When monoclinic C3Hf8N2 (2 2 1) (space group C2/m) is calculated with r2SCAN meta-GGA, the work function is 3.58 eV.
When MnP-type AsV (0 0 1) is calculated with r2SCAN meta-GGA, the work function is 4.76 eV.
We ran r²SCAN+rVV10 on hexagonal Be2Ti (10-11) (space group P6/mmm) and found that its work function is 4.38 eV.
We ran r2SCAN meta-GGA on tetragonal AsGa2Se (2 1 0) (space group P4/mmm) and found that its work function is 4.81 eV.